MgAl10O16 (R3m) by diffusion Monte Carlo on cohesion (with LDA's fixed nodes, against r2SCAN) → DMC correction to the cohesive energy 0.00 eV per atom
T2-Al2MgC2 (P-3m1) by diffusion Monte Carlo on cohesion (with LDA's fixed nodes, against r2SCAN) → DMC correction to the cohesive energy -0.08 eV per atom
Si3B22C4 (P1) by diffusion Monte Carlo on cohesion (with LDA's fixed nodes, against r2SCAN) → DMC correction to the cohesive energy -0.13 eV per atom
Zr4Sc2O8Se2S (P-3m1) by diffusion Monte Carlo on cohesion (with LDA's fixed nodes, against r2SCAN+rVV10) → DMC correction to the cohesive energy -0.14 eV per atom
Be10MgC4N2 (R-3m) by diffusion Monte Carlo on cohesion (with LDA's fixed nodes, against r2SCAN) → DMC correction to the cohesive energy -0.26 eV per atom
BaP (P-62m) by diffusion Monte Carlo on cohesion (with LDA's fixed nodes, against r2SCAN+rVV10) → DMC correction to the cohesive energy -0.34 eV per atom
MgLiCsCl4 (P6_3) by diffusion Monte Carlo on cohesion (with LDA's fixed nodes, against r2SCAN) → DMC correction to the cohesive energy 0.07 eV per atom
LiI (P63/mmc) by diffusion Monte Carlo on cohesion (with LDA's fixed nodes, against r2SCAN) → DMC correction to the cohesive energy 0.12 eV per atom
Sb4B19O2N17Br5F (P1) by diffusion Monte Carlo on cohesion (with LDA's fixed nodes, against r2SCAN+rVV10) → DMC correction to the cohesive energy -0.11 eV per atom
SrI2 (Pbca) by diffusion Monte Carlo on cohesion (with LDA's fixed nodes, against r2SCAN) → DMC correction to the cohesive energy 0.08 eV per atom
Sr2C3 (C2/m) by diffusion Monte Carlo on cohesion (with LDA's fixed nodes, against r2SCAN+rVV10) → DMC correction to the cohesive energy -0.27 eV per atom
SiO2 (Ibam) by diffusion Monte Carlo on cohesion (with LDA's fixed nodes, against r2SCAN) → DMC correction to the cohesive energy 0.03 eV per atom
Mg2AsN3 (Cmc21) by diffusion Monte Carlo on cohesion (with LDA's fixed nodes, against r2SCAN) → DMC correction to the cohesive energy 0.02 eV per atom
ZrScY2O5N (P31m) by diffusion Monte Carlo on cohesion (with LDA's fixed nodes, against r2SCAN) → DMC correction to the cohesive energy 0.07 eV per atom
CaF2 (I41/amd) by diffusion Monte Carlo on cohesion (with LDA's fixed nodes, against r2SCAN) → DMC correction to the cohesive energy -0.04 eV per atom
SiF4 (I-43m) by diffusion Monte Carlo on cohesion (with LDA's fixed nodes, against r2SCAN+rVV10) → DMC correction to the cohesive energy 0.04 eV per atom
Ca2SBr2 (Pnma) by diffusion Monte Carlo on cohesion (with LDA's fixed nodes, against r2SCAN+rVV10) → DMC correction to the cohesive energy -0.20 eV per atom
cubic CdF2 by diffusion Monte Carlo on cohesion (with LDA's fixed nodes, against r2SCAN) → DMC correction to the cohesive energy 0.01 eV per atom
B2SF4 (C2) by diffusion Monte Carlo on cohesion (with LDA's fixed nodes, against r2SCAN+rVV10) → DMC correction to the cohesive energy -0.07 eV per atom
cubic vacancy-ordered double perovskite Rb2TeI6 by diffusion Monte Carlo on cohesion (with LDA's fixed nodes, against r2SCAN+rVV10) → DMC correction to the cohesive energy -0.13 eV per atom
Cs2C2 (P-62m) by diffusion Monte Carlo on cohesion (with LDA's fixed nodes, against r2SCAN) → DMC correction to the cohesive energy 0.07 eV per atom
SbO5As (C2/c) by diffusion Monte Carlo on cohesion (with LDA's fixed nodes, against r2SCAN) → DMC correction to the cohesive energy 0.08 eV per atom
SeI2O6 (C2/c) by diffusion Monte Carlo on cohesion (with LDA's fixed nodes, against r2SCAN+rVV10) → DMC correction to the cohesive energy -0.27 eV per atom
Al2Sb3F15 (P31m) by diffusion Monte Carlo on cohesion (with LDA's fixed nodes, against r2SCAN) → DMC correction to the cohesive energy 0.02 eV per atom
AlBeAsTe (R3m) by diffusion Monte Carlo on cohesion (with LDA's fixed nodes, against r2SCAN+rVV10) → DMC correction to the cohesive energy -0.22 eV per atom
B6As (Cmcm) by diffusion Monte Carlo on cohesion (with LDA's fixed nodes, against r2SCAN+rVV10) → DMC correction to the cohesive energy -0.24 eV per atom
SiB2CS2 (P3m1) by diffusion Monte Carlo on cohesion (with LDA's fixed nodes, against r2SCAN+rVV10) → DMC correction to the cohesive energy -0.12 eV per atom
PIO4 (I-4) by diffusion Monte Carlo on cohesion (with LDA's fixed nodes, against r2SCAN) → DMC correction to the cohesive energy -0.16 eV per atom
Be2ScCN (P3m1) by diffusion Monte Carlo on cohesion (with LDA's fixed nodes, against r2SCAN) → DMC correction to the cohesive energy -0.21 eV per atom
BaSi6N8 (Imm2) by diffusion Monte Carlo on cohesion (with LDA's fixed nodes, against r2SCAN+rVV10) → DMC correction to the cohesive energy -0.08 eV per atom
bridgmanite (MgSiO3) (Pnma) by diffusion Monte Carlo on cohesion (with LDA's fixed nodes, against r2SCAN) → DMC correction to the cohesive energy -0.01 eV per atom
cristobalite-type BPO4 by diffusion Monte Carlo on cohesion (with LDA's fixed nodes, against r2SCAN+rVV10) → DMC correction to the cohesive energy -0.08 eV per atom